Compound & Case & Theory & Shortest bond from adsorbate Al to surface C [Å] \\
\hline
AlMe3 adsorbed on bare TaC(100) & coverage 0.78 per nm², intact & vdW-DF2 & 2.10 \\